DFT results

[DFT (PBE)] tetragonal cadmium germanium diphosphide (CdGeP2) (space group I-42d, no. 122), on the lattice of ZnGeP2: hole mass (harmonic mean over directions) = 0.213 m_e
[DFT (LDA)] YScInN3 (space group P3m1) (remark: doubtful): hole mass (harmonic mean over directions) = 0.414 m_e
[DFT (PBEsol)] tetragonal SnSiO4 (space group I-4, no. 82), -1.2% uniaxial strain along [001] (remark: doubtful): hole mass (harmonic mean over directions) = 4.384 m_e
[DFT (PBEsol)] rhombohedral sodium indate (NaInO2) (space group R-3m, no. 166), -0.5% uniaxial strain along [0001] (remark: doubtful): hole mass (harmonic mean over directions) = 1.452 m_e
[DFT (PBE)] rock-salt strontium monosulfide (space group Fm-3m, no. 225): hole mass (harmonic mean over directions) = 0.523 m_e
[DFT (PBE)] villiaumite (sodium fluoride): hole mass (harmonic mean over directions) = 2.496 m_e
[DFT (PBEsol)] tetragonal TiSiC2 (space group P-4m2, no. 115): hole mass (harmonic mean over directions) = 1.188 m_e, shear modulus (Hill average) = 56.98 GPa, Young's modulus (Hill average) = 155.4 GPa, elastic constant C11 = 358.7 GPa, elastic constant C12 = 67.88 GPa
[DFT (PBEsol)] trigonal MgPb2S3 (space group P-3m1, no. 164): hole mass (harmonic mean over directions) = 0.224 m_e, shear modulus (Hill average) = 32.69 GPa, Young's modulus (Hill average) = 84.05 GPa, elastic constant C11 = 99.97 GPa, elastic constant C12 = 42.32 GPa
[TASK] tetragonal Zn2STe (space group P-4m2, no. 115): hole mass (harmonic mean over directions) = 0.329 m_e
[DFT (PBE)] tetragonal AlGaP2 (space group P-4m2, no. 115), +3.6% biaxial strain in the (110) plane, other dimensions held: hole mass (harmonic mean over directions) = 0.247 m_e
[DFT (PBEsol)] cubic sodium antimony hexafluoride (NaSbF6) (space group Fm-3m, no. 225), +3% uniaxial strain along [111] (remark: doubtful): hole mass (harmonic mean over directions) = 5.159 m_e
[DFT (r2SCAN)] cubic Ca4SO3 (space group Pm-3m, no. 221): hole mass (harmonic mean over directions) = 0.753 m_e